Computed values

According to DFT-HSE06, Na incorporated on the Nb sublattice (Na(Nb)) (12-fold site) in B4Nb3 (C2/m) (1 out of 15) has an energy of substitution of 3.5 eV.

At the DFT-r2SCAN level, Se incorporated on the Te sublattice (Se(Te)) in As2Sc3Te (P63/mmc) (1 out of 8) shows an energy of substitution of -0.8 eV.

According to SevenNet-l3i5 (machine-learned potential), Cl substituting for Te in LaCuOTe (P4/nmm) (1 in 8) has an energy of substitution of -1.0 eV.

According to DFT-r2SCAN, Hf substituting for Bi (3-fold site) in CaBi2TiO6 (R3) (1 in 6) (remark: doubtful: two programs disagree under PBEsol) has an energy of substitution of -5.6 eV.